Computed values

amorphous InGaZnO_x (In/Ga/Zn molar ratio 4/1/1), Zn atom (neighbours O at 1.90, 1.96, 2.02 and 2.08 Å; nearest metal Ga at 2.93 Å; 3.48 Å from the defect) at interstitial H (charge +1; as a hydroxyl; nearest metals Zn at 2.3 Å, In at 2.6 Å, Ga at 2.7 Å, In at 2.7 Å and In at 2.9 Å) by LAK ΔSCF on r2SCAN geometries (remark: not checked against measurements; a learned potential made the glass; includes a lasting rearrangement of the glass; without the cell's charged background, about 0.2 eV higher per unit of positive charge) => Zn 2p chemical shift in binding energy, referenced to the average of all Zn sites in the defect-free film 0.41 eV
β-N₄Si₃, carbon–oxygen complex (C_{Si}–O_{N}), charge -2, spin 1/2, on the N site with 3 Si at a mean 1.74 Å, about C1 symmetry, nucleus: Si with 4 N at 1.71 to 1.74 Å, 2.51 Å from the atom with the most spin by HSE => net unpaired spin inside the atomic Voronoi polyhedron 0.023 electrons, local s-channel spin population (PAW-sphere projection) 0.007 electrons, Np↑ − Np↓ in the atom's PAW sphere 0.009 electrons, d contribution to the site's PAW-sphere spin magnetisation 0.003 electrons
tetragonal (P42/nmc) ZrO2 with Co on 9.38% of the cation sites and compensating vacancies on 4.69% of the O sites, stress-free, one quasi-random Zr29Co3O61 cell by r2SCAN+rVV10 => effective coordination of Co atoms 5.3, average bond length of Co 2.110 Å, effective coordination of Zr atoms 6.7, average bond length of Zr 2.150 Å, effective coordination of O atoms 3.5, average bond length of O 2.149 Å
gas-phase reaction RuO4 + SiH3NHSiH3 → RuO3(N(SiH3)2)(OH), second reactant: a molecular model of an imide bridge; surface modeled: silicon nitride by transition-state theory with Eckart tunneling on PW6B95-D3(BJ)//ωB97X-D3(BJ) (remark: not checked against measurements; spin-contaminated; part of the path wasn't followed, so the barrier may be higher) => log10 k at 100 °C (high-pressure limit, k in cm³ molecule⁻¹ s⁻¹) -32.4, log10 k at 200 °C (high-pressure limit, k in cm³ molecule⁻¹ s⁻¹) -28.7, log10 k at 300 °C (high-pressure limit, k in cm³ molecule⁻¹ s⁻¹) -26.2, log10 k at 400 °C (high-pressure limit, k in cm³ molecule⁻¹ s⁻¹) -24.4